DFT results

formula & case & method & remark & segregation energy relative to a substitutional site in bulk Ru (negative = favorable segregation) [eV] \\
\hline
Al at the (21-31) TB in hcp Ru & most open Ru substitutional site, solute coverage 1/0.93 nm⁻² & r²SCAN & this method missed its lab check & -0.41 \\